1. TiSi2 (titanium disilicide) (Cmcm, No. 63), silicon-site tungsten (W_{Si}), most favorable crystallographically distinct site, rich conditions limited only by the pure elements or spontaneous vacancies, no other intermetallics or compounds included: PBEsol on r2SCAN geometries (remark: not checked against measurements) W impurity formation energy in the Ti-rich limit, referenced to bulk W 0.99 eV, W impurity formation energy in the Si-rich limit, referenced to bulk W 1.99 eV
2. NbC (columbium carbide) (Fm-3m, No. 225), carbon-site nickel (Ni_{C}), chemical potentials bounded by the elemental phases or spontaneous vacancy formation, competing compounds not considered: optB86b-vdW on r2SCAN geometries (remark: not checked against measurements) Ni impurity formation energy in the Nb-rich limit, referenced to bulk Ni 1.67 eV, Ni impurity formation energy in the C-rich limit, referenced to bulk Ni 1.79 eV
3. Mo2N (I41/amd), Pd on N's site: r2SCAN meta-GGA (remark: not checked against measurements; the host's order may not be its lowest; the perfect host can distort, which makes this less sure; the ideal crystal is unstable in this method) Pd impurity formation energy, referenced to bulk Pd and N2 5.94 eV
4. intermetallic ScAl (Pm-3m, No. 221), scandium-site molybdenum (Mo_{Sc}): RPBE on r2SCAN geometries (remark: not checked against measurements) defect formation energy of dissolved Mo, chemical potentials fixed by bulk Mo and bulk Sc 1.61 eV
5. IrSi (iridium monosilicide) (Pnma, No. 62), silicon-site zinc (Zn_{Si}): RPBE on r2SCAN geometries (remark: not checked against measurements) defect formation energy of dissolved Zn, chemical potentials fixed by bulk Zn and bulk Si 1.62 eV
6. V2AlC (P63/mmc), interstitial O, most stable site, O next to 3 Al and 2 V, O taken from O2 gas: RPBE on rescaled r2SCAN geometries (remark: not checked against measurements) heat of solution without zero-point correction -2.62 eV, zero-point-corrected dissolution energy (zero-point term from r²SCAN) -2.58 eV
7. RhAl (rhodium aluminide) (Pm-3m, No. 221), aluminum-site ruthenium (Ru_{Al}): RPBE on r2SCAN geometries (remark: not checked against measurements) defect formation energy of dissolved Ru, chemical potentials fixed by bulk Ru and bulk Al 3.50 eV
8. Al (aluminium) (Fm-3m, No. 225), substitutional iron dopant (Fe_{Al}): r2SCAN meta-GGA (remark: not checked against measurements) dissolution energy of Fe, referenced to bulk Fe -0.19 eV
9. ZrB2 (zirconium boride) (P6/mmm, No. 191), interstitial indium atom (In_{i}): r2SCAN meta-GGA (remark: not checked against measurements; may not be converged with the cell's size; it pushes an atom of B off its site) dissolution energy of In, referenced to bulk In 11.42 eV
10. ZrSi2 (Cmcm), Cu on Zr's site: r2SCAN meta-GGA (remark: not checked against measurements) defect formation energy of dissolved Cu, chemical potentials fixed by bulk Cu and bulk Zr 3.71 eV
11. excess Mn atom dissolved in methylated organosilicate (SiCOH), one –CH3 per Si, q = +2, midgap Fermi level, mean over the most stable site in each supercell: HSE06 on r2SCAN geometries (remark: not checked against measurements; the glass is a bond-switching model) solution energy relative to a free Mn atom -0.29 eV
12. amorphous ZrSiO4, one Ne atom, at one cell's lowest site, centred 2.55 Å from the nearest atom of the undisturbed glass, closest contact Ne to O 2.64 Å: r2SCAN+rVV10 (remark: not checked against measurements; a learned potential made the glass) incorporation energy relative to the isolated gas species (negative if bound) -0.09 eV, change in zero-point energy on dissolution 0.02 eV
13. interstitial Ge in amorphous Ta3N5, q = +4, midgap Fermi level, mean over the most stable site in each supercell: HSE06 on r2SCAN geometries (remark: not checked against measurements; a learned potential made the glass) solution energy relative to a free Ge atom -5.75 eV
14. interstitial Rh in amorphous GeO2, q = +1, midgap Fermi level, mean over the most stable site in each supercell: PBEsol on r2SCAN geometries (remark: not checked against measurements; a learned potential made the glass; this method may prefer other sites) E_sol (ref. bulk Rh) 2.26 eV, solution energy relative to a free Rh atom -4.42 eV
15. interstitial Ni in amorphous AlN, q = +3, midgap Fermi level, mean over the most stable site in each supercell: DD-PBE0 on r2SCAN geometries (remark: not checked against measurements; a learned potential made the glass; charge or spin leaves the guest in some cells) solution energy relative to a free Ni atom -0.09 eV
16. niobium nitride Nb4N3 (I4/mmm, No. 139), nitrogen-site manganese (Mn_{N}), most favorable crystallographically distinct site, rich conditions limited only by the pure elements or spontaneous vacancies, no other intermetallics or compounds included: RPBE on r2SCAN geometries (remark: not checked against measurements) Mn impurity formation energy in the Nb-rich limit, referenced to bulk Mn 3.61 eV, Mn impurity formation energy in the N-rich limit, referenced to bulk Mn 5.44 eV